Computed values

tetragonal Na4PoS [I41/amd] by r2SCAN shifted to the HSE06 gap + spin-orbit coupling -> long-wavelength refractive index 2.07, electronic contribution to the dielectric constant 4.29, refractive index at a wavelength of 589 nm 2.34, long-wavelength birefringence 0.001, birefringence (λ = 589 nm) 0.010, energy at which direct absorption first reaches 1 per micrometre 2.00 eV
monoclinic Dy2CeTl3S6 [C2/m] by r2SCAN+rVV10 shifted to the HSE06 gap -> long-wavelength refractive index 2.40, electronic contribution to the dielectric constant 5.77, refractive index at a wavelength of 589 nm 2.51, long-wavelength birefringence 0.044, birefringence (λ = 589 nm) 0.051, energy at which direct absorption first reaches 1 per micrometre 2.84 eV
Na2MgCo3O8 [C2/m] by r2SCAN+U shifted to the HSE06 gap -> long-wavelength refractive index 2.35, electronic contribution to the dielectric constant 5.50, refractive index at a wavelength of 589 nm 2.56, long-wavelength birefringence 0.443, birefringence (λ = 589 nm) 0.567, Abbe number V_d 7.5
Ca3AlSb3 [Pnma] by r2SCAN+rVV10 shifted to the HSE06 gap -> long-wavelength refractive index 3.23, electronic contribution to the dielectric constant 10.4, refractive index at a wavelength of 589 nm 4.30, long-wavelength birefringence 0.063, birefringence (λ = 589 nm) 0.478, energy at which direct absorption first reaches 1 per micrometre 1.51 eV
FrPtAtO6 [P312] by r2SCAN shifted to the HSE06 gap -> long-wavelength refractive index 2.28, electronic contribution to the dielectric constant 5.19, refractive index at a wavelength of 589 nm 2.98, long-wavelength birefringence 0.461, birefringence (λ = 589 nm) 1.286, energy at which direct absorption first reaches 1 per micrometre 2.27 eV
tetragonal Fe3YSr2O8 [P4/mmm] by r2SCAN+U shifted to the HSE06 gap -> long-wavelength refractive index 2.10, electronic contribution to the dielectric constant 4.42, refractive index at a wavelength of 589 nm 2.18, long-wavelength birefringence 0.003, birefringence (λ = 589 nm) 0.004, energy at which direct absorption first reaches 1 per micrometre 3.43 eV
trigonal PuMnRbO6 [P312] by r2SCAN shifted to the HSE06 gap -> long-wavelength refractive index 2.15, electronic contribution to the dielectric constant 4.62, refractive index at a wavelength of 589 nm 2.28, long-wavelength birefringence 0.327, birefringence (λ = 589 nm) 0.406, energy at which direct absorption first reaches 1 per micrometre 2.68 eV
double perovskite IrCaBa2O6 by r2SCAN shifted to the HSE06 gap -> long-wavelength refractive index 2.35, electronic contribution to the dielectric constant 5.52, refractive index at a wavelength of 589 nm 2.81, energy at which direct absorption first reaches 1 per micrometre 2.26 eV, theoretical onset–gap separation (E_onset − E_gap) 0.56 eV, energy at which direct absorption first reaches 10 per micrometre 2.35 eV
tetragonal ScLiF4 [I41/a] by r2SCAN shifted to the HSE06 gap -> long-wavelength refractive index 1.52, electronic contribution to the dielectric constant 2.32, refractive index at a wavelength of 589 nm 1.53, long-wavelength birefringence 0.006, birefringence (λ = 589 nm) 0.006, Abbe number V_d 82
orthorhombic NbTiLaO6 [Pna21] by r2SCAN shifted to the HSE06 gap -> long-wavelength refractive index 2.23, electronic contribution to the dielectric constant 4.97, refractive index at a wavelength of 589 nm 2.30, long-wavelength birefringence 0.093, birefringence (λ = 589 nm) 0.116, Abbe number V_d 24
Tl3BiCl6 [P42/m] by r2SCAN shifted to the HSE06 gap + spin-orbit coupling -> long-wavelength refractive index 2.21, electronic contribution to the dielectric constant 4.88, refractive index at a wavelength of 589 nm 2.35, long-wavelength birefringence 0.040, birefringence (λ = 589 nm) 0.047, Abbe number V_d 10
rhombohedral Pu3PaNa3Te8 [R-3m] by r2SCAN+rVV10 shifted to the HSE06 gap -> long-wavelength refractive index 2.51, electronic contribution to the dielectric constant 6.31, refractive index at a wavelength of 589 nm 2.80, long-wavelength birefringence 0.311, birefringence (λ = 589 nm) 0.570, energy at which direct absorption first reaches 1 per micrometre 1.93 eV
MnInMoF6 [P-31c] by r2SCAN+U shifted to the HSE06 gap -> long-wavelength refractive index 1.65, electronic contribution to the dielectric constant 2.73, refractive index at a wavelength of 589 nm 1.69, long-wavelength birefringence 0.022, birefringence (λ = 589 nm) 0.026, Abbe number V_d 22
C14H8CuF4N4O4 [P-1] by r2SCAN+rVV10 shifted to the HSE06 gap -> long-wavelength refractive index 1.70, electronic contribution to the dielectric constant 2.88, refractive index at a wavelength of 589 nm 1.73, long-wavelength birefringence 0.288, birefringence (λ = 589 nm) 0.316, Abbe number V_d 31
rhombohedral VNaK2F6 [R-3m] by r2SCAN+U shifted to the HSE06 gap -> long-wavelength refractive index 1.44, electronic contribution to the dielectric constant 2.07, refractive index at a wavelength of 589 nm 1.45, Abbe number V_d 82, energy at which direct absorption first reaches 1 per micrometre 3.73 eV, theoretical onset–gap separation (E_onset − E_gap) 0.14 eV
hexagonal MnBaSi3O9 [P-6c2] by r2SCAN+U shifted to the HSE06 gap -> long-wavelength refractive index 1.78, electronic contribution to the dielectric constant 3.17, refractive index at a wavelength of 589 nm 1.82, long-wavelength birefringence 0.020, birefringence (λ = 589 nm) 0.027, Abbe number V_d 28
monoclinic LiPrC2O6 [C2/c] by r2SCAN shifted to the HSE06 gap -> long-wavelength refractive index 1.71, electronic contribution to the dielectric constant 2.93, refractive index at a wavelength of 589 nm 1.73, long-wavelength birefringence 0.154, birefringence (λ = 589 nm) 0.161, Abbe number V_d 58
orthorhombic Hf2CdTeO8 [Cmmm] by r2SCAN shifted to the HSE06 gap -> long-wavelength refractive index 1.97, electronic contribution to the dielectric constant 3.90, refractive index at a wavelength of 589 nm 2.01, long-wavelength birefringence 0.091, birefringence (λ = 589 nm) 0.092, Abbe number V_d 41
orthorhombic CaKRb2Br5 [Immm] by r2SCAN+rVV10 shifted to the HSE06 gap -> long-wavelength refractive index 1.63, electronic contribution to the dielectric constant 2.66, refractive index at a wavelength of 589 nm 1.66, long-wavelength birefringence 0.013, birefringence (λ = 589 nm) 0.015, Abbe number V_d 34
tetragonal FeCoSe2 [P-4m2] by r2SCAN+rVV10 shifted to the HSE06 gap -> long-wavelength refractive index 3.18, electronic contribution to the dielectric constant 10.1, refractive index at a wavelength of 589 nm 4.43, long-wavelength birefringence 0.953, birefringence (λ = 589 nm) 1.905, energy at which direct absorption first reaches 1 per micrometre 1.89 eV
Tl3PmBi2S6 [C2/m] by r2SCAN+rVV10 shifted to the HSE06 gap -> long-wavelength refractive index 3.17, electronic contribution to the dielectric constant 10.0, refractive index at a wavelength of 589 nm 3.84, long-wavelength birefringence 0.032, birefringence (λ = 589 nm) 0.037, energy at which direct absorption first reaches 1 per micrometre 2.11 eV
tetragonal Zn4Er8Ba5O21 [I4/m] by r2SCAN shifted to the HSE06 gap -> long-wavelength refractive index 1.97, electronic contribution to the dielectric constant 3.90, refractive index at a wavelength of 589 nm 2.01, long-wavelength birefringence 0.010, birefringence (λ = 589 nm) 0.010, Abbe number V_d 43
trigonal AgYPbF6 [P-31c] by r2SCAN shifted to the HSE06 gap -> long-wavelength refractive index 1.58, electronic contribution to the dielectric constant 2.50, refractive index at a wavelength of 589 nm 1.60, long-wavelength birefringence 0.017, birefringence (λ = 589 nm) 0.017, Abbe number V_d 50
Ra2Mn(OH)6 [P21/c] by r2SCAN+U shifted to the HSE06 gap -> long-wavelength refractive index 1.74, electronic contribution to the dielectric constant 3.02, refractive index at a wavelength of 589 nm 1.76, long-wavelength birefringence 0.007, birefringence (λ = 589 nm) 0.007, Abbe number V_d 48
pyrochlore V2Y2O7 by r2SCAN+U shifted to the HSE06 gap -> long-wavelength refractive index 2.28, electronic contribution to the dielectric constant 5.22, refractive index at a wavelength of 589 nm 2.42, energy at which direct absorption first reaches 1 per micrometre 2.69 eV, theoretical onset–gap separation (E_onset − E_gap) 0.66 eV, energy at which direct absorption first reaches 10 per micrometre 2.76 eV
rhombohedral TaPa3Na4N8 [R-3m] by r2SCAN shifted to the HSE06 gap + spin-orbit coupling -> long-wavelength refractive index 2.47, electronic contribution to the dielectric constant 6.11, refractive index at a wavelength of 589 nm 2.62, long-wavelength birefringence 0.476, birefringence (λ = 589 nm) 0.566, energy at which direct absorption first reaches 1 per micrometre 3.09 eV
monoclinic IrNiCa2O6 [P21/c] by r2SCAN+U shifted to the HSE06 gap -> long-wavelength refractive index 2.61, electronic contribution to the dielectric constant 6.80, refractive index at a wavelength of 589 nm 3.47, long-wavelength birefringence 0.097, birefringence (λ = 589 nm) 0.564, energy at which direct absorption first reaches 1 per micrometre 1.92 eV
monoclinic WPb3O6 [P21/c] by r2SCAN+rVV10 shifted to the HSE06 gap -> long-wavelength refractive index 2.34, electronic contribution to the dielectric constant 5.47, refractive index at a wavelength of 589 nm 2.46, long-wavelength birefringence 0.074, birefringence (λ = 589 nm) 0.102, Abbe number V_d 14
rhombohedral PmNaS2 [R-3m] by r2SCAN shifted to the HSE06 gap -> long-wavelength refractive index 2.23, electronic contribution to the dielectric constant 4.99, refractive index at a wavelength of 589 nm 2.35, long-wavelength birefringence 0.122, birefringence (λ = 589 nm) 0.151, Abbe number V_d 14
monoclinic NpMgTl2Se4 [P2/m] by r2SCAN+rVV10 shifted to the HSE06 gap -> long-wavelength refractive index 2.84, electronic contribution to the dielectric constant 8.08, refractive index at a wavelength of 589 nm 3.34, long-wavelength birefringence 0.211, birefringence (λ = 589 nm) 0.348, energy at which direct absorption first reaches 1 per micrometre 1.84 eV
T1-phase NbNaO3 [Cmcm] by r2SCAN shifted to the HSE06 gap -> long-wavelength refractive index 2.23, electronic contribution to the dielectric constant 4.98, refractive index at a wavelength of 589 nm 2.34, long-wavelength birefringence 0.006, birefringence (λ = 589 nm) 0.006, Abbe number V_d 15
K4PaNb3O12 [Im-3m] by r2SCAN shifted to the HSE06 gap -> long-wavelength refractive index 2.17, electronic contribution to the dielectric constant 4.69, refractive index at a wavelength of 589 nm 2.25, Abbe number V_d 18, energy at which direct absorption first reaches 1 per micrometre 3.87 eV, theoretical onset–gap separation (E_onset − E_gap) 0.43 eV